Q: What does r²SCAN give for a Zn atom (bonded to 4 O; 3.69 Å from the defect) at interstitial H (charge -1; as a hydroxyl; nearest metals Zn at 2.6 Å, Zn at 2.7 Å, Zn at 2.9 Å, Ga at 3.0 Å and In at 3.2 Å) in In-Ga-Zn oxide (amorphous, 1:3:6 metal atomic ratio) (remark: such values missed their lab check; a learned potential made the glass; it may ionize in a larger cell; metals trap two of the electrons, and in HSE06 such forms are almost never as stable as charge +1)?
A: The ⁶⁷Zn NMR quadrupolar coupling parameter C_Q is 16.3 MHz and the quadrupole asymmetry parameter η is 0.36.

Q: What does PBEsol on r2SCAN geometries give for Ge on Ti's site in Ti2AlC (P63/mmc) (remark: not checked against measurements)?
A: The heat of solution of germanium (references: bulk Ge and bulk Ti) is 3.54 eV.